Calculated properties

| Crystal | System | Method | Isotropic ¹⁴N hyperfine coupling a [MHz] | Axial ¹⁴N hyperfine coupling b (A∥ = a + 2b) [MHz] | Quadrupole coupling eQVzz/h of ¹⁴N [MHz] | Net spin on the atom (in its Voronoi cell) [electrons] |
|---|---|---|---|---|---|---|
| aluminum nitride | (N_i–N_i) defect complex, charge +1, spin 1/2, about C1 symmetry, nucleus: N with 2 N at 1.34 to 1.40 Å and 2 Al at 1.81 to 2.28 Å, part of the defect and with the most spin | DD-PBE0 on HSE06 geometries | 21.3 | 26.1 | 4.19 | 0.428 |